- Mn at the [1̄11] Σ13 (431) symmetric tilt grain boundary in bcc Mo, solute on the most highly compressed Mo site, 1.01 nm² of boundary per solute atom: r2SCAN meta-GGA (remark: this method missed its lab check) segregation energy from a substitutional site in bulk Mo (negative if bound) -0.34 eV
- the reaction WO2Cl2* → WO2Cl* + Cl* on Si-terminated tetragonal WSi2(112) precovered with 4.8 CH3 per nm², 1.24 nm² cell: harmonic transition-state theory on RPBE//rev-vdW-DF2 (remark: the barrier may be far too high, as the path may not begin at the reactant's lowest pose; the saddle has no imaginary mode on a rigid slab; the surface itself rearranges; the layer rearranges into a higher form than its reference, and a lower one may exist; may be too fast, as any rise to the separated fragments isn't counted) log10 of the reaction probability per collision from the gas (300 °C, if the layer doesn't block it) -25.1
- amorphous indium gallium zinc oxide with an atomic ratio of In:Ga:Zn = 4:1:1, Zn atom (neighbours O at 1.95, 1.96, 1.97 and 2.00 Å; nearest metal In at 3.02 Å; 2.5 Å from the defect) at interstitial H (charge +1; as a hydroxyl; nearest metals Zn at 2.5 Å, In at 2.6 Å, In at 2.6 Å, In at 3.3 Å and Zn at 3.4 Å): HSE06 on r²SCAN geometries (remark: such values missed their lab check; a learned potential made the glass) quadrupole coupling C_Q of ⁶⁷Zn 14.9 MHz, field-gradient asymmetry η 0.68
- transition state of the gas-phase ligand exchange Cu(P(CH3)3)(acac) + Zn(C2H5)2 → Cu(P(CH3)3)(C2H5) + Zn(C2H5)(acac), singlet path; acac: acetylacetonate: ωB97X-D3(BJ) Zn-O distance (forming bond) 2.07 Å, Zn-O Mayer bond order (forming bond) 0.40
- single interstitial Ga atom in a-Ta₅₀C₂₅N₂₅, inserted into the largest voids, then relaxed, average over sites: r2SCAN meta-GGA (remark: this method missed its lab check; a learned potential made the glass; the glass settled further at some sites; single hops understate the barrier to diffusion) barrier of the easiest single hop 2.29 eV, solution energy at the easiest hop's saddle (against bulk Ga) 3.14 eV
- indium gallium oxide (amorphous, 2 In per 1 Ga), O atom (bonded to 3 In and 1 Ga at 1.95 to 2.39 Å), pristine, quenched model 4: r2SCAN meta-GGA (remark: such values missed their lab check; a learned potential made the glass) quadrupole coupling C_Q of ¹⁷O 2.98 MHz, field-gradient asymmetry η 0.50
- Ni(iPr-amd)2 adsorbed on Al/Ni-terminated NiAl(110) precovered with 1.8 CH3CH(CH2)CH3 per nm², 1.64 nm² cell, iPr-amd: N,N'-diisopropylacetamidinate: r²SCAN+rVV10//rev-vdW-DF2 (remark: the same calculation in rev-vdW-DF2 missed its lab check on clean surfaces) adsorption energy (negative if bound) -1.78 eV, change in adsorption energy from the clean surface (positive if weaker) 0.45 eV
- low-cristobalite SiO₂ (101) facet terminated by single silanols at 4.9/nm², I atom (in I2Sb; bonded to Sb; one of 2 alike) of the adsorbed product of the step O-H* + SbI3 → O-SbI2* + HI, surface coverage 0.61 nm⁻²: r²SCAN ΔSCF on r²SCAN+rVV10 geometries (remark: not checked against measurements; the product may have lower forms) initial-state part of the I 3d5/2 shift (relative to I bonded to Sb in gaseous SbI3) -0.25 eV
- zinc blende GaP (F4̄3m), Te(P)-Cd(Ga), lowest-energy structure taken separately for each charge: DD-r²SCAN (remark: not checked against measurements) relaxation volume (charge 0) 23.4 Å³, slope of the formation energy with tensile biaxial strain in the (001) plane (charge 0) -152 meV/%, slope of the formation energy with tensile strain under uniaxial stress along [110] (charge 0, minimum over orientations) -83 meV/%, slope of the formation energy with tensile strain under uniaxial stress along [110] (charge 0, maximum over orientations) -66 meV/%
- clean anatase TiO₂(101) surface, ordered monolayer of the carboxylic acid C9H18O2 (R-COOH → RCOO* + H*, R = octyl, H* on a surface anion), 5.17 molecules/nm², 2 per cell: r²SCAN+rVV10 on rev-vdW-DF2 geometries (remark: this kind of calculation missed its lab check; such changes were mostly too negative) change in work function on coating (the step in the vacuum level, with no band bending) -0.77 eV
- Ti (P63/mmc), free-standing 0.61 nm diameter [2-1-10] nanowire, 5 atoms per repeat: r2SCAN meta-GGA (remark: this method missed its lab check on elements' work functions; partly reconstructed from the ideal cut; magnetic here, unlike the bulk, perhaps spuriously) work function 3.60 eV
- bare GaN(101̄0) surface, reaction N2H4 → NHNH2* + H* (dissociative adsorption), periodic surface cell, 0.99 nm²: HSE06-D3(BJ)//r²SCAN+rVV10 (remark: not checked against measurements) adsorption energy before reaction (negative if bound) -2.07 eV, reaction energy (from the separated reactants to the product) -2.57 eV, reaction energy (from the separated reactants to the product, at the best site found) -3.09 eV
- Ru(acac)2(CO)2 adsorbed on Ru(0001) precovered with 13.2 Al per nm², 1.59 nm² cell, acac: acetylacetonate: rev-vdW-DF2 (remark: the surface itself rearranges; the search may have missed a lower arrangement of the layer) shortest bond from adsorbate Ru to surface Al 3.12 Å
- O diffusion along the coincidence interface of Mo(110) with Ru(0001), 15:16 lattice match, 24.7° rotation, strains of 3% and 0.9% in Ru: RPBE (remark: the same calculation in r2SCAN missed its lab check; an idealized interface) migration barrier of the interstitial O (along [-111]) 0.79 eV, migration barrier of the interstitial O (along [1-12]) 0.79 eV
- TaC (Fm-3m), Cr on Ta's site: r2SCAN meta-GGA Bader charge of Cr 1.39 e, magnetic moment of Cr 2.39 μB, shortest Cr-C distance 2.20 Å
- BSG oxide with a 4:15 B-to-Si atomic ratio (simulation cell Si₃₀B₈O₇₂), reaction B-O + HCl → B-Cl + H-O of one molecule with one B-O bond, one scissile bond (1.36 Å, chosen for a low TS), attacked B center bound to 3 O, leaving-group O to 1 B and 1 Si at 138° to the scissile bond: PBE0-D3(BJ) on r²SCAN+rVV10 geometries (remark: barely checked against measurements; the glass is a bond-switching model; probably about 0.2 eV too low, to judge by coupled cluster on molecules; the attacked bond doesn't fully break) transition-state energy (relative to the free gas and the empty glass) 0.56 eV, activation barrier (from the molecule's lowest state beside the bond) 0.98 eV
- bixbyite In₂O₃ (Ia3̄), N(O)-Mg(In), charge +1, C1 symmetry, atom: the defect's N, with 1 O, 1 Mg and 2 In as neighbours: r2SCAN meta-GGA single-atom (Einstein) wavenumber (stiffest axis, with all other atoms held) 769 cm-1, single-atom (Einstein) wavenumber (middle axis, with all other atoms held) 421 cm-1, single-atom (Einstein) wavenumber (softest axis, with all other atoms held) 371 cm-1
- gaseous CHI2, name: diiodomethyl radical: G0W0@ωB97X-D3(BJ)//ωB97X-D3(BJ) (remark: not checked against measurements) binding energy of occupied level 7 (counted from the highest, with levels of like energy grouped) 13.3 eV, binding energy of occupied level 8 (counted from the highest, with levels of like energy grouped) 14.4 eV, binding energy of occupied level 9 (counted from the highest, with levels of like energy grouped) 14.8 eV, binding energy of occupied level 10 (counted from the highest, with levels of like energy grouped) 18.9 eV, binding energy of occupied level 11 (counted from the highest, with levels of like energy grouped) 19.5 eV, binding energy of occupied level 12 (counted from the highest, with levels of like energy grouped) 21.7 eV
- TiSi₂O₆ glass, one NO molecule, energetically preferred site in one glass model, centered 2.49 Å from the nearest atom of the unperturbed network, closest approach N–Ti at 2.73 Å: r²SCAN+rVV10 (remark: not checked against measurements; a learned potential made the glass; bonds of the glass change; the search can miss sites where the gas takes an electron or reacts; counted from a lower form of the glass) solution energy (from the free gas, negative if bound) -0.38 eV, zero-point correction to the solution energy 0.04 eV
- reaction ZrCpCl3* → Zr(cyclo[CCHCHCHCH])Cl3* + H* on Si-terminated ZrSi2(021) (axes c < a < b): harmonic transition-state theory on rev-vdW-DF2 (remark: this method missed its lab check on barriers; the barrier may be too low, as DFT didn't follow the whole path) log10 of the forward rate constant in s⁻¹ (200 °C) 1.3, log10 of the forward rate constant in s⁻¹ (300 °C) 3.3, log10 of the forward rate constant in s⁻¹ (400 °C) 4.7, log10 of the backward rate constant in s⁻¹ (300 °C, per site at unit coverages) 0.4, log10 of the reaction probability per collision from the gas (300 °C) -2.0
- indium zinc oxide (amorphous, 1 In per 5 Zn), O atom (bonded to 1 In and 2 Zn at 1.90 to 2.15 Å), pristine, quenched model 6: HSE06 on r²SCAN geometries (remark: such values missed their lab check; a learned potential made the glass) quadrupole coupling C_Q of ¹⁷O 4.63 MHz
- indium zinc oxide (amorphous, 1 In per 3 Zn), Zn atom (bonded to 4 O; to 5 O without the defect; 2.75 Å from the defect) at an O vacancy with one H 4.1 Å away (charge -1; as H on metal; the missing O was bonded to 1 In and 3 Zn; the metals nearest to the vacant site are In at 1.4 Å, Zn at 1.8 Å, Zn at 2.1 Å, Zn at 2.7 Å and Zn at 3.3 Å): LAK on r²SCAN geometries (remark: such values missed their lab check; a learned potential made the glass; it may ionize in a larger cell; metals trap two of the electrons, and in HSE06 such forms are almost never as stable as charge +1; the sign means little, as η is near 1) quadrupole coupling C_Q of ⁶⁷Zn -21.1 MHz
- CuAu-I ordered InGaAs2 (P-4m2), Ag on Ga's site, net spin 1 μB at charge -1 and 0 μB at charge -2: HSE06 + one-dimensional multiphonon theory (remark: other routes probably dominate; such values missed their lab check badly, and real capture can be far faster) direct multiphonon capture cross-section at 300 K (electron capture at charge -1) 1.6e-18 cm², direct multiphonon capture cross-section at 150 K (electron capture at charge -1) 1.5e-18 cm², direct multiphonon capture cross-section at 450 K (electron capture at charge -1) 1.4e-18 cm², direct multiphonon capture coefficient at 300 K (electron capture at charge -1) 9.6e-11 cm³/s, activation energy of the capture cross-section near 300 K (electron capture at charge -1) 0.00 eV
- Pd at the Cu(001)/TiN(001) coincidence interface, solute substitution for Cu at a distance of 0.9 Å from the interface plane, one solute per 0.83 nm², 13:9 surface-cell coincidence, 33.7° rotation, strain on TiN 1.5% and 1.5%: r2SCAN meta-GGA (remark: not checked against measurements; an idealized interface, with no sites tried inside the TiN) segregation energy from a substitutional site in bulk Cu (negative if bound) -0.21 eV